Calculated properties

tetragonal AuPd₃ (space group I4/mmm, tetragonal), under 4 GPa pressure; SevenNet-0 (machine-learned potential); lowest optical phonon at the zone centre (negative if imaginary): 95.59 cm⁻¹
trigonal Al₂CuNiCo (space group P3m1, trigonal), +1.5% [0001]/[11̄00] shear strain; DFT-HSE06; lowest optical phonon at the zone centre (negative if imaginary): 161.6 cm⁻¹
rhombohedral InHgPS (space group R3m, rhombohedral); PET-MAD-S 1.6 (machine-learned potential); lowest optical phonon at the zone centre (negative if imaginary): 28.20 cm⁻¹
CsTlGeCl5Br (space group Imm2); rev-vdW-DF2; lowest optical phonon at the zone centre (negative if imaginary): 24.90 cm⁻¹